DFT results

[DFT-r2SCAN] orthorhombic gadolinium scandate: harmonic mean of the directional hole effective masses = 1.022 mₑ, largest local magnetic moment (spin contribution) = 6.754 Bohr magnetons
[r2SCAN+rVV10] B-tantalum pentoxide, under an applied pressure of 4 GPa (remark: doubtful): harmonic mean of the directional hole effective masses = 4.732 mₑ
[GLLB-SC] PtZrGe [F-43m, no. 216]: harmonic mean of the directional hole effective masses = 0.344 mₑ
[DFT-PBEsol] yttrium tantalate (YTaO4) [P-4m2, no. 115]: harmonic mean of the directional hole effective masses = 1.334 mₑ
[DFT-r2SCAN] SnZn2GeO6 [C2/m, no. 12], +2% strain along the [001] axis, no transverse cell relaxation (remark: doubtful): harmonic mean of the directional hole effective masses = 1.422 mₑ
[PBE+D3(BJ)] SnSrS3 [Pnma, no. 62]: harmonic mean of the directional hole effective masses = 0.842 mₑ
[DFT-r2SCAN] GeSc2S2Te2 [I-4m2, no. 119] (remark: doubtful: the gap is so narrow that the bands may be inverted): harmonic mean of the directional hole effective masses = 0.578 mₑ
[vdW-DF-cx] GeSiO4 [P321, no. 150], under an applied pressure of 3 GPa: harmonic mean of the directional hole effective masses = 2.027 mₑ